We ran DFT-r2SCAN on cubic LuTaFe4 (F-43m) and found that its net magnetic moment is 1.24 μB per atom. When orthorhombic BeAl2VO6 (P212121) is calculated with r2SCAN+U (remark: the magnetic order is undecided), the net magnetic moment is 0.10 μB per atom. We ran DFT-r2SCAN on rhombohedral Ca2Pt3 (R-3m) and found that its net magnetic moment is 0.00 μB per atom. We ran r2SCAN+rVV10 on orthorhombic Mg3ZnS4 (Cmmm) and found that its net magnetic moment is 0.00 μB per atom. We ran DFT-r2SCAN on monoclinic SrLaTiO4 (C2/m) and found that its net magnetic moment is 0.00 μB per atom. When rhombohedral Li5CdGeBi (R3m) is calculated with DFT-HSE06, the net magnetic moment is 0.00 μB per atom. When tetragonal SrFeSi2O6 (I4/m) is calculated with r2SCAN+U, the net magnetic moment is 0.00 μB per atom. We ran DFT-r2SCAN on cubic CaLaCdPb (F-43m) and found that its net magnetic moment is 0.00 μB per atom.